Computed values

KCdBe2F8 (#12) by DFT (r2SCAN) -> mean electron effective mass 14.00 m_e
Ba2PdAu3Sb4 (P-4m2) by r2SCAN+rVV10 -> volume 26 Å³/atom
GaPOSe3 (#1) by DFT (r2SCAN) -> mean Bader basin volume (Ga) 13.7 Å³, mean Bader basin volume (P) 11.7 Å³, mean Bader basin volume (O) 18.0 Å³, mean Bader basin volume (Se) 33.3 Å³
Np3AmO8 (#166) by DFT (r2SCAN) -> net magnetic moment 1.2 μB/atom